Formula, Symmetry, measured, Method, Result
CsCuWTe4, #82, -, r2SCAN+rVV10, density 6.20 g/cm³; energy above competing phases 43 meV/atom; cohesive energy 3.67 eV/atom
Y2NiAl8, #123, -, r²SCAN, density 3.82 g/cm³; energy above competing phases 34 meV/atom; cohesive energy 4.25 eV/atom; states at Fermi level 0.26 per eV per atom
CsTa3MoSi8N16, Pmm2, -, r²SCAN, density 5.29 g/cm³; energy above competing phases 21 meV/atom; cohesive energy 6.18 eV/atom; states at Fermi level 0.11 per eV per atom
Mn11RhSe12, #12, -, r2SCANh, density 5.78 g/cm³; energy above competing phases 45 meV/atom
lithium indium oxide (LiInO2), #12, -, r²SCAN, density 5.87 g/cm³; energy above competing phases 8 meV/atom; cohesive energy 4.36 eV/atom
Ce7Y2Pt2Pa2O24, #71, -, r²SCAN, density 8.11 g/cm³; energy above competing phases 35 meV/atom; cohesive energy 6.90 eV/atom
NbCo4P2, #136, -, r²SCAN, density 8.03 g/cm³; energy above competing phases 78 meV/atom; cohesive energy 5.09 eV/atom; states at Fermi level 0.65 per eV per atom
ditantalum silicide (Ta2Si), #140, density = 13.56 g/cm³ (Al2Cu type), GGA-PBEsol, density 13.65 g/cm³; energy above competing phases -2 meV/atom; states at Fermi level 0.51 per eV per atom
RbCd2AlTe4, I-42m, -, r2SCAN+rVV10, density 5.12 g/cm³; energy above competing phases 103 meV/atom; cohesive energy 2.80 eV/atom
NiSbAsO4, #55, -, r2SCAN+U, density 5.35 g/cm³; energy above competing phases -13 meV/atom
KAl(CN2)2, P-4n2, -, r²SCAN, density 1.69 g/cm³; energy above competing phases 9 meV/atom; cohesive energy 5.44 eV/atom
YSF, P213, "YSF (hexagonal β, P63/mmc): density = 3.97 g/cm³ (X-ray density)", r2SCAN+rVV10, density 4.16 g/cm³; energy above competing phases 51 meV/atom; cohesive energy 6.12 eV/atom
Zr3Ti3ZnSb, #146, -, r2SCAN+rVV10, density 6.55 g/cm³; energy above competing phases 134 meV/atom; cohesive energy 4.90 eV/atom; states at Fermi level 1.00 per eV per atom
Ag3TaSe4, #121, -, r2SCAN+rVV10, density 6.48 g/cm³; energy above competing phases 70 meV/atom; cohesive energy 3.95 eV/atom
Ca20PbHgSn6As6Se18, #157, -, r2SCAN+rVV10, density 4.54 g/cm³; energy above competing phases 30 meV/atom; cohesive energy 4.33 eV/atom
La4Ru11Rh4GeAs48, #148, -, r²SCAN, density 7.56 g/cm³; energy above competing phases 37 meV/atom; cohesive energy 4.20 eV/atom; states at Fermi level 0.06 per eV per atom
CsLaAu2As2, #194, -, r²SCAN, density 8.06 g/cm³; energy above competing phases 4 meV/atom; cohesive energy 3.78 eV/atom; states at Fermi level 0.05 per eV per atom
LiCu2O4, #227, -, r²SCAN, density 4.85 g/cm³; energy above competing phases 101 meV/atom; cohesive energy 3.82 eV/atom; states at Fermi level 0.46 per eV per atom
Ge3Se4, #12, -, r²SCAN, density 5.50 g/cm³; energy above competing phases 133 meV/atom; cohesive energy 3.25 eV/atom; states at Fermi level 0.33 per eV per atom
LiMg7Hg7MoSe8S8, #6, -, r2SCAN+rVV10, density 5.28 g/cm³; energy above competing phases 165 meV/atom; cohesive energy 3.07 eV/atom
CsH2S3, #1, -, r2SCAN+rVV10, density 2.51 g/cm³; cohesive energy 2.95 eV/atom
BaZr6Pb, Cmcm, -, GGA-PBEsol, density 7.07 g/cm³; energy above competing phases 55 meV/atom; states at Fermi level 1.05 per eV per atom
Mn3AlB4, Pmmm, -, r²SCAN, density 5.47 g/cm³; cohesive energy 5.14 eV/atom; states at Fermi level 0.309 per eV per atom
KNb2O5, #12, -, r²SCAN, density 4.73 g/cm³; energy above competing phases 61 meV/atom; cohesive energy 6.21 eV/atom; states at Fermi level 0.08 per eV per atom